Calculated properties

With RPBE//rev-vdW-DF2, we obtain for the reaction Al(Me-amd)I2* → AlI2* + Me-amd* on Al/Ni-terminated NiAl(110) (Me-amd: N,N'-dimethylacetamidinate) (remark: this method puts whole depositions too far uphill) a reaction energy for separately adsorbed reactants and products of -0.06 eV.

With HSE, we obtain for a single vacancy in diamond cubic Si [#227] (charge +1, spin 1/2, about D2d symmetry, nucleus: Si with 4 Si at 2.34 to 2.39 Å, 2.35 Å from the atom with the most spin, mean of 8 alike) (remark: the ground state is unsure; may not be the lowest state of this charge; not fully relaxed; not the lowest state that a search found; the isotropic part lacks core polarization) a smallest-magnitude principal value of the ²⁹Si hyperfine tensor of -4.33 MHz, an intermediate-magnitude principal value of the ²⁹Si hyperfine tensor of -5.28 MHz and a ²⁹Si principal hyperfine coupling constant of largest magnitude of -12.8 MHz.

With HSE, we obtain for a Cu atom occupying an Al lattice site in corundum (Al2O3) a nearest-neighbor Cu-O distance (charge state -2) of 1.92 Å and a displacement of Cu from the lattice site in charge state -2 of 0.55 Å.

Calculations on an O atom (neighbours In at 2.02 Å (which has 5 O), In at 2.05 Å (5 O), In at 2.17 Å (5 O); 2.24 Å from the defect) at an O vacancy (charge +2; the missing O was bonded to 3 In; nearest metals In at 2.3 Å, In at 2.6 Å, In at 2.7 Å, Ga at 2.8 Å and Ga at 3.1 Å) in non-crystalline InGaZnO4 formed by cooling at 3 kelvin per picosecond with LAK on r²SCAN geometries (remark: such values missed their lab check; a learned potential made the glass) yield an electric quadrupole coupling constant C_Q of the O-17 nucleus of 5.43 MHz and an asymmetry ηQ of the quadrupole coupling tensor of 0.33.

With LAK on r²SCAN geometries, we obtain for an O atom (bonded to 3 In; 3.06 Å from the defect) at an O vacancy (charge 0; the missing O was bonded to 1 In and 2 Ga; nearest metals Ga at 1.6 Å, Ga at 1.9 Å, In at 2.0 Å, Ga at 3.2 Å and In at 3.2 Å) in amorphous indium gallium oxide with an atomic In:Ga ratio of 3:1 (remark: such values missed their lab check; a learned potential made the glass) an electric quadrupole coupling constant C_Q of the O-17 nucleus of 5.02 MHz.

With DD-PBE0 on HSE06 geometries, we obtain for a N atom occupying an O lattice site in low quartz (SiO2) (charge +1, spin 1, about C1 symmetry, nucleus: O with 2 Si at 1.59 to 1.63 Å, 2.57 Å from the atom with the most spin) (remark: HSE06, which gave the structure, may spread the hole too far) a ¹⁷O isotropic hyperfine coupling constant of -10.5 MHz, an A_dip(¹⁷O) (A∥ = A_iso + 2A_dip) of -3.27 MHz, a quadrupolar coupling constant χ of oxygen-17 of -5.16 MHz and a site spin magnetisation (Voronoi-cell integration) of 0.038 electrons.

Calculations on MoO2Cl2 adsorbed on a full inhibitor layer of N,N-dimethylaniline (bound by PhNMe2 → C8H10N* + ½ H2; 2.0 per nm²) on bare Mo(110) (1.54 nm² cell, gas at 10 Pa) with transition-state theory on optB88-vdW//r²SCAN+rVV10 (remark: not checked against measurements; with estimated vibrations) yield a log10(θ) at adsorption-desorption equilibrium for the intact molecule, 400 °C, reactions ignored of 0.0.

With ωB97M-V/C-PCM//B3LYP-D4, we obtain for the breaking of the silicon-silicon bond in SiHF2-SiH3 (a molecular model of silicon) by liquid water (3 further explicit waters, in pure water, associative path) (remark: this method missed its lab check) a Gibbs free energy of activation ΔG‡ at 25 °C for the greatest climb from the reactants or any previously reached minimum of 97.3 kJ/mol and a base-10 logarithm of the per-bond Eyring rate (s⁻¹) in neat water at 25 °C of -4.2.